[isotropic Eliashberg theory in PBEsol] Nb4V2Si5 (space group Ibam): isotropic Eliashberg Tc = 2.9 K
[isotropic Eliashberg theory in r²SCAN] Y5Ge3 (space group P63/mcm): isotropic Eliashberg Tc = 0.0 K
[isotropic Eliashberg theory in PBEsol] Ba3Pt4In4 (space group Immm): isotropic Eliashberg Tc = 0.0 K
[isotropic Eliashberg theory in r²SCAN] Sc8N5 (space group R-3m), spin-orbit: if heavy: isotropic Eliashberg Tc = 0.0 K
[isotropic Eliashberg theory in r²SCAN] Y2Ni2Ga (space group Immm): isotropic Eliashberg Tc = 0.2 K
[isotropic Eliashberg theory in r²SCAN] Ca2Zn3Al6 (space group P-62m): isotropic Eliashberg Tc = 0.0 K
[isotropic Eliashberg theory in r²SCAN] YSc2O4 (space group Cmcm): isotropic Eliashberg Tc = 0.2 K
[isotropic Eliashberg theory in PBEsol] YIn7 (space group Fm-3m): isotropic Eliashberg Tc = 1.7 K
[isotropic Eliashberg theory in r²SCAN] Sc4AsSe3 (space group Pm-3m): isotropic Eliashberg Tc = 1.5 K
[isotropic Eliashberg theory in r²SCAN] Nb4CoP (space group P4/mcc): isotropic Eliashberg Tc = 2.7 K
[isotropic Eliashberg theory in r²SCAN] Ho2Sc3Se6 (space group C2/m): isotropic Eliashberg Tc = 0.3 K
[isotropic Eliashberg theory in r²SCAN] Rb6KO (space group C2/c): isotropic Eliashberg Tc = 0.0 K
[isotropic Eliashberg theory in r²SCAN] Tm6RuZn5 (space group Cmmm): isotropic Eliashberg Tc = 0.2 K
[isotropic Eliashberg theory in r²SCAN] Zr5O2N5 (space group C2/m): isotropic Eliashberg Tc = 0.7 K
[isotropic Eliashberg theory in r²SCAN] Hf4N3 (space group R-3m): isotropic Eliashberg Tc = 2.8 K
[isotropic Eliashberg theory in r²SCAN] InGeO2 (space group R3m): isotropic Eliashberg Tc = 9.8 K